Simulation summary

When MgTiRhZn [P4mm] is calculated with r2SCAN, the abs(C$_{Q}$) for Zn is 4.95 MHz and the highest Zn NQR frequency is 1.49 MHz.